Calculated properties

rearranged WH2F4⁺ → WH2F3⁺ + F (gas phase) / ωB97M-V//ωB97X-D3(BJ) (remark: not checked against measurements) / 0 K dissociation energy: 4.70 eV
MoOF⁺ formation from gaseous MoOFCl⁺ by neutral loss of Cl / ωB97M-V//ωB97X-D3(BJ) (remark: not checked against measurements) / 0 K dissociation energy: 3.28 eV
AlBr2 + Cl⁺ dissociation channel of isolated AlClBr2⁺ / ωB97M-V//ωB97X-D3(BJ) (remark: not checked against measurements) / 0 K dissociation energy: 7.40 eV
the gas-phase dissociation CF2ClI⁻ → CF2I⁻ + Cl / ωB97M-V//ωB97X-D3(BJ) (remark: not checked against measurements) / 0 K dissociation energy: 2.28 eV
gas-phase fragmentation of the SO2F⁻ anion to F⁻ and neutral SO2 / ωB97M-V//ωB97X-D3(BJ) (remark: not checked against measurements) / 0 K dissociation energy: 2.34 eV
the gas-phase dissociation GaCl2(NMe3)⁺ → GaCl(NMe3)⁺ + Cl / ωB97M-V//ωB97X-D3(BJ) (remark: not checked against measurements) / 0 K dissociation energy: 4.03 eV
formation of Br⁺ and BI2 by cleavage of the rearranged molecular ion BBrI2⁺ in the gas phase / ωB97M-V//ωB97X-D3(BJ) (remark: not checked against measurements) / 0 K dissociation energy: 6.57 eV
gas-phase fragmentation of the AlH2(AsH3)⁻ anion to H⁻ and neutral AlH(AsH3) / ωB97M-V//ωB97X-D3(BJ) (remark: not checked against measurements) / 0 K dissociation energy: 2.40 eV